Computed values

Task: estimate the OFR2 result for Al$_{2}$Ga$_{3}$P$_{4}$Sb in #44 (+3% (001) biaxial strain).
Answer: electron effective mass 0.18 electron masses

Task: estimate the r2SCAN result for tetragonal CaO$_{3}$Ti perovskite (remark: doubtful).
Answer: electron effective mass 0.84 electron masses

Task: estimate the PBEsol result for ClHgI$_{3}$In$_{2}$Pb in #2 (P1-type order, 47% pairs of dissimilar atoms).
Answer: electron effective mass 0.25 electron masses

Q: What does PBEsol+D3 give for MgHgTe2 in Pmn21 (-0.75% uniaxial strain along [010])?
A: The electron effective mass is 0.08 electron masses.

Q: What does PBEsol give for Ag$_{3}$CuS$_{8}$Si$_{2}$Zn$_{2}$ in #1 (uniaxial strain ∥ [010]: +1%)?
A: The electron effective mass is 0.20 electron masses.

Q: What does r²SCAN+D3(BJ) give for As$_{3}$PSe$_{2}$Te$_{4}$ in #8?
A: The electron effective mass is 0.11 electron masses.

Q: What does r²SCAN+D3(BJ) give for C$_{2}$N$_{2}$S$_{3}$ in #62 (external pressure of 4 GPa)?
A: The electron effective mass is 0.69 electron masses.

Task: estimate the TASK result for CaCoH$_{6}$Na in #216 (fixed NaSrCoH$_{6}$ cell).
Answer: electron effective mass 0.73 electron masses